When ordered Rb0.5K1.5PtC2 (P21/m, #11) is calculated with HSE06 hybrid DFT, the calculated band gap is 1.81 eV.
When Na<sub>2</sub>Fe<sub>2</sub>OS<sub>2</sub> (I4/mmm, No. 139) is calculated with r2SCAN+rVV10, the volumetric mass density is 3.55 g/cm^3, the decomposition energy (negative if stable) is 73 meV atom⁻¹ and the cohesive energy is 4.12 eV/atom.
We ran the learned potential PET-OMATPES, at its own relaxed structure and not DFT's on Fe2Se2O7 (P-1) and found that its equilibrium volume predicted by a machine-learned interatomic potential is 16.63 A^3/atom, its formation energy from a machine learning potential at its own optimized geometries is -1.086 eV/atom and its energy relative to competing phases from a machine-learning potential at its own optimized geometries is 62 meV atom⁻¹.
When alpha-CdSO4 is calculated with HSE06 hybrid DFT, the enthalpy of formation is -1.44 eV/atom. Experiment gives CdSO4 (Pmn21) a formation enthalpy of -1.612 eV/atom (single crystal, 298 K).